Computed values

[r2SCAN+rVV10] gadolinium indium gallium selenide (GdIn6GaSe20) (#3): net magnetic moment μ = 0.0 Bohr magnetons per atom
[r2SCAN meta-GGA] rhenium boride (Re2B3) (#166): net magnetic moment μ = 0.0 Bohr magnetons per atom
[r2SCAN+U+rVV10] plumbojarosite (Fe6H12O28PbS4) (remark: the magnetic order is undecided): net magnetic moment μ = 0.0 Bohr magnetons per atom
[r2SCAN meta-GGA] zirconium nitride (Zr24N31) (#146): net magnetic moment μ = 0.0 Bohr magnetons per atom